Computed values

r²SCAN gives GeSi7 in P-4m2 (-3% biaxial strain in the (001) plane) a volume of 19.6 Å³/atom.
WC predicts that HfSi2O6 in C222, no. 21 ((100)-plane biaxial strain: -2.4%) has a volume of 16.5 Å³/atom.